formula  symmetry  system  theory  theoretical VBM–CBM gap [eV]
Rb2PdSSe  Cmc21  (100) surface, 3.7 Å film  r2SCAN  0.80
beta-TiCu4  -  -  vdW-DF3-opt1  0.00
orthorhombic CaCu2Pd2Zn2  Imm2, no. 44  -  r2SCAN  0.00
orthorhombic TiNb2Ge  Cmcm, no. 63  -  BEEF-vdW  0.00
TiPdSi  Pnma  (110) surface, 8.0 Å film  PBEsol  0.00
rhombohedral LaRh2CoGa4  R-3m, no. 166  (11-20) surface plane, t_film = 10.4 Å  HSE06  0.00
tetragonal CoPtCu  I4mm, no. 107  (1 1 0) surface plane, t_film = 11.3 Å  r2SCAN  0.00
Y2ZrZn3  P-3m1  (10-10) surface, 8.4 Å film  AM05  0.00
hexagonal VPd3  P63/mmc, no. 194  (0001) surface plane, t_film = 8.8 Å  HISS  0.00
tetragonal HfTi2V2N5  I4/mmm, no. 139  (1 1 0) surface plane, t_film = 6.3 Å  LDA  0.00
monoclinic Mg4CuIn  C2/c, no. 15  -  WC  0.00
tetragonal MnFeHfSi2  I-4m2, no. 119  (1 0 0) surface plane, t_film = 7.4 Å  r2SCAN  0.00
orthorhombic Ba2SeTe  Pmmn, no. 59  (0 1 0) surface plane, t_film = 6.8 Å  r2SCAN  2.25
monoclinic Ba2ZnAsSb  P21/m, no. 11  -  r2SCAN  0.63
Ag3Sn  -  (0001) film, about 7 Å thick, with In for the outermost Sn  PBEsol  0.00
tetragonal Y3ZnGa2  P4/mmm, no. 123  -  HSE12s  0.00